Computed values

| compound | system | theory | remark | energetically favored charge state with EF at the VBM of silicon [e] | stable defect charge at the n-type limit of the Si gap (EF = E_CBM) [e] |
|---|---|---|---|---|---|
| N vacancy close to the Si(001)/Si4O5N2 interface | 0.6 Å into the Si from interface 1, at a site bonded to 3 Si | HSE06 | one site in one model; shallow levels aren't counted; the carrier is trapped on other atoms nearby | 1 | -1 |